First-principles data

According to binary-encounter-Bethe (BEB) theory on Hartree-Fock orbitals with an ωB97M-V threshold, gaseous NbEtCl4 (name: tetrachloro(ethyl)niobium) (remark: not checked against measurements; Hartree-Fock's electronic state may differ from DFT's) has a σ_max (total electron-impact ionization) of 20.9 Å² and an incident electron energy at maximum ionization cross section of 74 eV. According to DD-PBE0 on r2SCAN geometries, an extra Li atom in amorphous phosphosilicate with eight Si per P (Fermi level at mid-gap) (remark: not checked against measurements; the glass is a bond-switching model) has an equilibrium charge state of 1 e. According to RPBE-D3//r2SCAN+rVV10, Hf(NMe2)4 adsorbed on amorphous Si2N2O with 1.7 NH2, 3.4 OH and 3.4 NH per nm² (coverage 0.85 per nm², intact) (remark: not checked against measurements; one small patch, and a learned potential made the glass; the surface is metastable, as it has a lower form) has an adsorption energy, defined as E(adsorbate/surface) − E(surface) − E(free adsorbate) of -1.27 eV. At the r2SCAN level, interstitial F in W (Im-3m) (most stable site, F next to 4 W) shows a Bader charge on F of -0.84 e and a F Bader volume of 6.9 Å3. According to transition-state theory on r2SCAN+rVV10, the reaction HfI4 → HfI3* + I* at a full inhibitor layer of (dimethylamino)trimethylsilane (bound by SiMe3(NMe2) → SiC5H14N* + ½ H2; 1.9 per nm²) on bare Ru(0001) (1.57 nm² cell, gas at 10 Pa) (remark: not checked against measurements; from a constrained structure, not a true saddle; other bonds change too; the inhibitors move aside, over an unknown barrier; the top may be a constrained point on the way into the layer; with estimated vibrations) has a log10 of the site-normalized net reaction rate in s⁻¹ at 150 °C, with competing channels neglected of 3.8, a log10 of the site-normalized net reaction rate in s⁻¹ at 250 °C, with competing channels neglected of 3.3 and a log10 of the site-normalized net reaction rate in s⁻¹ at 350 °C, with competing channels neglected of 2.7. At the r2SCAN level, cobalt diffusing by the vacancy mechanism in Os (P6₃/mmc) (on Os's site, paired with a vacancy of Os) shows a Bader charge on Co in the most stable configuration of 0.24 e, a Co magnetic moment in the lowest-energy configuration of 1.06 Bohr magnetons, a ΔV_rel (ground state) of -7.2 Å3 and a nearest cobalt-osmium separation in the lowest-energy state of 2.64 angstrom. At the LAK + Boltzmann transport with a constant mean free path level, cubic perovskite SrNbO3 (Pm-3m) (r2SCAN structure) (remark: not checked against measurements) shows a three-axis average of the transverse orbital MR at a field-mean free path product of 100 T nm of 0.42 %, a three-axis average of the transverse orbital MR at a field-mean free path product of 1000 T nm of 13 %, a longitudinal orbital magnetoresistance Δρ/ρ at Bℓ = 100 T nm, averaged over three axes of 0.17 % and a longitudinal orbital magnetoresistance Δρ/ρ at Bℓ = 1000 T nm, averaged over three axes of 2.2 %. At the transition-state theory on rev-vdW-DF2//r2SCAN+rVV10 level, the reaction Si3H8(g) → Si2H5* + SiH3* (dissociative adsorption) at neighbouring atoms of two dimers in one row (bare Si and bare Si) on 2×1-reconstructed Si(001), otherwise H-terminated (2.36 nm² cell) (remark: r2SCAN+rVV10 missed its lab check on barriers) shows a log rate (base 10, s⁻¹ per free site) with the gas at 1 Torr as the initial state, at 400 °C of 3.3, a log rate (base 10, s⁻¹ per free site) with the gas at 1 Torr as the initial state, at 600 °C of 2.8, a log rate (base 10, s⁻¹ per free site) with the gas at 1 Torr as the initial state, at 800 °C of 2.5, a log rate (base 10, s⁻¹ per free site) with the gas at 1 Torr as the initial state, at 1000 °C of 2.3, a lg(k/s⁻¹), adsorbed state → TS, at 400 °C of 11.0 and a lg(k/s⁻¹), adsorbed state → TS, at 600 °C of 11.2.